Calculated properties

rev-vdW-DF2 run on Pd in place of one Ti atom in the top plane of the Ti(0001) surface (remark: magnetic, but relaxed without spin) finished: height of the palladium atom over the uppermost atoms of the pristine surface = -0.04 Å, distance of Pd from the ideal lattice position = 0.05 Å, d_min(Pd–Ti) = 2.72 Å, Bader charge on Pd = -1.58 e, maximum host-atom displacement Δr_max = 0.10 Å
rev-vdW-DF2 run on Pd in place of one W atom 4.4 Å below the W(110) surface finished: height of the palladium atom over the uppermost atoms of the pristine surface = -4.44 Å, distance of Pd from the ideal lattice position = 0.02 Å, d_min(Pd–W) = 2.76 Å, Bader charge on Pd = -0.72 e, maximum host-atom displacement Δr_max = 0.04 Å